1. Ba(110) on BeO(10−10) (wurtzite structure): r2SCAN+rVV10 with HSE06 band edges electron barrier 3.55 eV
2. NbCrN on Ge(110): r2SCAN with HSE06 band edges (remark: this method failed its lab check) electron barrier 0.50 eV, hole barrier 0.15 eV
3. BaNb7O9(001)/Na4OI2(001) interface: r2SCAN+rVV10 with HSE06 band edges (remark: this method failed a lab check: a barrier's change between two metals on one substrate) electron barrier 1.15 eV, hole barrier 2.57 eV
4. HfRu on SiGe(110): r2SCAN with HSE06 band edges (remark: this method failed its lab check) electron barrier 0.56 eV, hole barrier 0.47 eV
5. Gd3Si5 on Si(110), with Mg segregated at the interface: r2SCAN with HSE06 band edges (remark: this method failed its lab check; 4f levels left out) electron barrier 0.44 eV, hole barrier 0.68 eV
6. Pd2Si(10-10)/LuNbO4(110) interface: r2SCAN+rVV10 with HSE06 band edges (remark: this method failed a lab check: a barrier's change between two metals on one substrate) electron barrier 1.89 eV, hole barrier 3.31 eV
7. SrSn(111)/Ba2HfS4(110) interface: r2SCAN+rVV10 with HSE06 band edges (remark: this method failed a lab check: a barrier's change between two metals on one substrate) electron barrier -0.50 eV, hole barrier 2.12 eV
8. Y2Au on c-BN(110): r2SCAN with HSE06 band edges (remark: this method failed its lab check) electron barrier 2.76 eV, hole barrier 3.03 eV
9. a-Al0.8Ta0.2O1.7/GaN interface: r2SCAN with hybrid band edges (remark: a learned potential made the glass; this method failed a lab check: barrier for electrons) electron barrier 2.622 eV
10. ZrGe on 4H-SiC(000-1): r2SCAN with HSE06 band edges (remark: this method failed its lab check) electron barrier 1.23 eV, hole barrier 1.91 eV
11. P63/mmc V2GaC(0001) on C2/m As2Te3(100): r2SCAN+rVV10 with HSE06 band edges (remark: this method failed a lab check: a barrier's change between two metals on one substrate) electron barrier 0.04 eV, hole barrier 0.63 eV
12. Nb6C5 on AlGaSb2(001): r2SCAN with HSE06 band edges (remark: this method failed its lab check) electron barrier 0.48 eV, hole barrier 0.37 eV
13. Ir(100)–WSi2N4 monolayer interface: r2SCAN+rVV10 with HSE06 band edges (remark: this method failed a lab check: a barrier's change between two contacts, against spectra) electron barrier 1.869 eV, hole barrier 0.825 eV
14. TiC on Ge(100): r2SCAN with HSE06 band edges (remark: this method failed its lab check) electron barrier 0.39 eV, hole barrier 0.26 eV
15. Pd(111) on Hf-ended SrHfO3(010) (orthorhombic perovskite structure): r2SCAN+rVV10 with HSE06 band edges electron barrier 3.12 eV
16. Ni2Si on F-terminated diamond(110): r2SCAN with HSE06 band edges (remark: this method failed its lab check) electron barrier 1.01 eV, hole barrier 4.29 eV
17. YC2 on c-BN(001): r2SCAN with HSE06 band edges (remark: this method failed its lab check) electron barrier 2.96 eV, hole barrier 2.82 eV
18. Ir(111) on InTaO4(010): r2SCAN+rVV10 with HSE06 band edges electron barrier 1.99 eV
19. α-FeSi2 on diamond(110): r2SCAN with HSE06 band edges (remark: this method failed its lab check) electron barrier 4.37 eV, hole barrier 0.92 eV
20. α-FeSi2 on Si(110), with segregated Bi: r2SCAN with HSE06 band edges (remark: this method failed its lab check) electron barrier 0.25 eV, hole barrier 0.87 eV
21. Mo(110) on polar orthorhombic hafnia-structured ZrO2(110): r2SCAN+rVV10 with HSE06 band edges electron barrier 1.58 eV
22. Ta2N(0001)/hexagonal BN(0001) interface: r2SCAN+rVV10 with HSE06 band edges (remark: this method failed a lab check: a barrier's change between two metals on one substrate) electron barrier 2.61 eV, hole barrier 2.90 eV
23. amorphous Zn0.6Y0.4O1.2 on monolayer WS2: r2SCAN with hybrid band edges (remark: a learned potential made the glass; this method failed its lab check) electron barrier 1.341 eV, hole barrier 0.764 eV
24. Ta5Si3(110)/ZnTe(110) interface: r2SCAN+rVV10 with HSE06 band edges (remark: this method failed a lab check: a barrier's change between two metals on one substrate) electron barrier 0.98 eV, hole barrier 1.05 eV
25. VP on 6H-SiC(000-1): r2SCAN with HSE06 band edges (remark: this method failed its lab check) electron barrier 0.76 eV, hole barrier 2.15 eV
26. P4/mmm CoPt(001) on P4/nmm WO3(001): r2SCAN+rVV10 with HSE06 band edges (remark: this method failed a lab check: a barrier's change between two metals on one substrate) electron barrier -0.97 eV, hole barrier 2.64 eV
27. Pt3Ga on O-terminated diamond(001): r2SCAN with HSE06 band edges (remark: this method failed its lab check) electron barrier 3.78 eV, hole barrier 1.52 eV
28. R-3m LiPb(11-20) on R3m InSe(0001): r2SCAN+rVV10 with HSE06 band edges (remark: this method failed a lab check: a barrier's change between two metals on one substrate) electron barrier -0.33 eV, hole barrier 1.46 eV
29. Rh2Sn on Si(100): r2SCAN with HSE06 band edges (remark: this method failed its lab check) electron barrier 0.64 eV, hole barrier 0.48 eV
30. As(0001)–SnSe2 monolayer interface: r2SCAN+rVV10 with HSE06 band edges (remark: this method failed a lab check: a barrier's change between two contacts, against spectra) electron barrier 0.06 eV, hole barrier 1.375 eV
31. P63/mmc NiSb(10-11) on P-4m2 AlGaAs2(001) [zincblende (100)]: r2SCAN+rVV10 with HSE06 band edges (remark: this method failed a lab check: a barrier's change between two metals on one substrate) electron barrier 0.84 eV, hole barrier 0.91 eV
32. Mg on β-Ga2O3(010): r2SCAN with HSE06 band edges (remark: this method failed its lab check) electron barrier -0.02 eV, hole barrier 4.21 eV